First-principles data

Calculations on AuCuIn<sub>4</sub>(101) (#123) (thickness t = 3.7 Å) with r²SCAN+D4 (remark: doubtful) yield a workfunction of 3.97 eV.